Computed values

With r2SCAN+rVV10, we obtain for non-crystalline indium germanium tin oxide (Ge/(In+Ge+Sn) = 0.26, Sn/(In+Ge+Sn) = 0.17) (remark: a learned potential made the glass) a density ρ of 6.239 g cm⁻³, an E-modulus of 107 GPa, an average cation coordination of 5.44, a mean nearest-neighbour bond distance of 2.069 Å and an energy of formation of -1.78 eV per atom.
With r2SCAN+rVV10, we obtain for amorphous Hf41Zr31La18Sc10 oxide (remark: a learned potential made the glass) a density ρ of 7.142 g cm⁻³, an E-modulus of 136 GPa, an average cation coordination of 6.54, a mean nearest-neighbour bond distance of 2.204 Å and an energy of formation of -3.74 eV per atom.